Crystal, Space group, Case, Functional, Calculated E_gap [eV]
Si2Sn, #12, -, PBE0@PBE, 1.33
GeHfN8Si4, #6, (001)-plane biaxial strain: -2.4%, HSE06@PBE, 3.92